We ran r2SCAN meta-GGA on tetragonal TaAl3 (No. 139) (D0₂₂ type, tensile loading along [001] superimposed on 4 GPa hydrostatic pressure held fixed, remaining stresses relaxed, stress and strain referred to the pressurized reference state) (remark: past the first instability in r2SCAN) and found that its enthalpy change ΔH at a tensile strain of 32.5% is 837.3 meV/atom.